First-principles data

Within DFT (r2SCAN), a Ga atom (bonded to 5 O; 3.86 Å from the defect) at interstitial H (charge -1; as H on metal; nearest metals Ga at 1.6 Å, Zn at 2.5 Å, Zn at 3.0 Å, Zn at 3.1 Å and Zn at 3.2 Å) in a-Ga-Zn-O (cation ratio Ga:Zn = 2:1) (remark: such values missed their lab check; a learned potential made the glass; usually not the lowest form at this charge) is found to have a ⁷¹Ga C_Q of 29.8 MHz and an EFG asymmetry parameter η of 0.53.

the aqueous cleavage of the Si-Si bond of SiH-Si at a corner of a ten-atom cage cut from silicon and capped with H, as on a (111) face (a cluster model of silicon) by water (helped by NH3) (3 further explicit waters, etchant at 1 mol/L, direct path with no adduct) was studied in r2SCAN-D4/SMD//B3LYP-D4 (remark: this method missed its lab check), where its complexation free energy at 25 °C (reactant complex minus separated reactants) equals 26.0 kJ mol⁻¹, its ΔG‡ relative to separated reactants at 25 °C (TS1: Si–O forming, Si–Si breaking, H transfer) equals 73.7 kJ mol⁻¹, its ΔG(INT) relative to isolated reactants (bond cleaved, new group on central atom, T = 25 °C) equals 69.6 kJ mol⁻¹, its Gibbs free energy of the second transition state (H transfer) relative to the separated reactants at 25 °C equals 70.9 kJ mol⁻¹ and its free energy of the product complex with respect to the isolated reactants at 25 °C equals -12.9 kJ mol⁻¹.